First-principles data

At the DFT-PBE level, LaZnPO in P4/nmm shows a net magnetic moment μ of 0.00 Bohr magnetons per atom. According to DFT-PBE, Ta2Nb3Si2B in Ima2 has a net magnetic moment μ of 0.00 Bohr magnetons per atom. According to DFT-r2SCAN, HfTiV in Imma has a net magnetic moment μ of 0.86 Bohr magnetons per atom. At the r²SCAN+rVV10 level, CsCdI3 in P-1 shows a net magnetic moment μ of 0.00 Bohr magnetons per atom. At the DFT-r2SCAN level, AgMgO2 in I4/mcm shows a net magnetic moment μ of 0.00 Bohr magnetons per atom. According to DFT-r2SCAN, TlPaF6 in P2/m has a net magnetic moment μ of 0.00 Bohr magnetons per atom. At the DFT-r2SCAN level, MnRhPtSn in I-4m2 shows a net magnetic moment μ of 1.11 Bohr magnetons per atom. According to r²SCAN+U, Zn2Ni3F12 in R-3 (remark: the magnetic order is undecided) has a net magnetic moment μ of 0.24 Bohr magnetons per atom. According to DFT-r2SCAN, Mg3Zr2N3 in I4/mmm has a net magnetic moment μ of 0.00 Bohr magnetons per atom. According to DFT-PBE, LiBaInP2 in P3m1 has a net magnetic moment μ of 0.00 Bohr magnetons per atom. At the DFT-r2SCAN level, Sc3B5C in Amm2 shows a net magnetic moment μ of 0.00 Bohr magnetons per atom. According to DFT-r2SCAN, Cs2KYF6 in P21/c has a net magnetic moment μ of 0.00 Bohr magnetons per atom.